First-principles data

HSE06-D3(BJ)//r2SCAN+rVV10 with a ωB97M-V cluster correction gives the reaction O-B(OiPr)2* + H2O → O-B(OH)(OiPr)* + iPrOH (co-reactant's ligand exchange; following O-H* + B(OiPr)3 → O-B(OiPr)2* + iPrOH; the grafted B is bonded to one O of the surface) on α-cristobalite SiO2(101) with a single-silanol surface concentration of 4.9 × 10¹⁴ cm⁻² (1.63 nm² cell) (remark: not checked against measurements) an energy change on reactant adsorption (adsorbed minus separated) of -0.60 eV, an energy of the separated products relative to the separated reactants of 0.55 eV, a ΔE (separated reactants → adsorbed products, before desorption) of -0.35 eV and a desorption energy of the gaseous byproduct of 0.90 eV.